First-principles data

At the r2SCAN+rVV10 level, CsBa2I5 (P21/c) shows a volume of 45.1 Å³/atom.
At the r2SCAN+rVV10 level, chalcopyrite ZnSiP2 shows a density of 3.44 g/cm³, an energy above competing phases of -161 meV/atom and a cohesive energy of 3.79 eV/atom. As measured, it has a density of 3.35 g/cm³ (chalcopyrite, pycnometric).
According to r2SCAN+rVV10, CsCaFeTe3 (Cmcm) has a volume of 36.5 Å³/atom.
According to r2SCAN+U, MnO2 (C2/m, monoclinic) has a density of 3.24 g/cm³ and an energy above competing phases of 49 meV/atom. In the lab, MnO2 (pyrolusite (beta, rutile type), P42/mnm) shows a density of 5 g/cm³ (approximate value).
According to DFT (r2SCAN), LiCu3SeS (P2_1, monoclinic) has a volume of 18.5 Å³/atom.
According to DFT (PBE), ScS2 (Pa-3) has a computed band gap of 0.12 eV.
At the DFT (PBE) level, MgSn7 (Fm-3m, cubic) shows a density of 6.52 g/cm³, an energy above competing phases of 66 meV/atom, a cohesive energy of 2.93 eV/atom and a states at Fermi level of 0.54 per eV per atom.
According to r2SCAN+rVV10, Mg(PO2F2)2·2H2O (P-1, triclinic) has an energy of formation of -2.23 eV/atom.
At the DFT (r2SCAN) level, ScRh6P4 (P-6, hexagonal) shows a computed band gap of 0.00 eV.
At the DFT (r2SCAN) level, Sr2SiO3Br2 (I4/m) shows a density of 4.30 g/cm³, an energy above competing phases of -6 meV/atom and a cohesive energy of 5.39 eV/atom.
At the DFT (r2SCAN) level, NaZr2(AsO4)3 (R-3c, rhombohedral) shows an energy of formation of -2.27 eV/atom.
At the HSEsol level, RbLuHfO4 (Pnma, orthorhombic) shows an energy of formation of -3.22 eV/atom.
According to r2SCAN+rVV10, Cs2BaCdSb2 (Pmc2_1, orthorhombic) has an energy of formation of -0.79 eV/atom.
According to DFT (r2SCAN), KPF6 (R-3, rhombohedral) has a shear modulus of 11 GPa and a Young's modulus of 29 GPa.
According to DFT (r2SCAN), ZrCr4P2 (P4_2/mnm, tetragonal) has a largest atomic moment of 2.00 μB, a magnetisation of 0.00 T, a size of the spin polarisation at Fermi level of 0.0 % and a lead of parallel spins over the best other order of -143 meV per magnetic atom.
At the r2SCAN+rVV10 level, GdGaF6 (R-3) shows an energy of formation of -3.63 eV/atom.